DFT results

compound, case, functional, remark, shortest bond length Al-O [Å], longest bond length Al-O [Å]
amorphous Al2O3 with 7.2 OH per nm², surface Al atom (bonded to 5 O; 3.2 Å below the surface's top heavy atom; one of 3 alike), r²SCAN+rVV10, "one small patch, and a learned potential made the glass; the surface is metastable, as it has a lower form", 1.76, 2.16